DFT results

[PBE+D3(BJ)] Bi6Te5Se [P3m1, no. 156], -3% biaxial strain in the (0001) plane: energy relative to the unstrained structure = 12.72 meV per atom, average of the two in-plane principal stresses (tension taken as positive) = -2.115 GPa
[LDA] PbSnO2, sheet, +1.6% biaxial strain in its plane: calculated minimum vertical band gap = 2.247 eV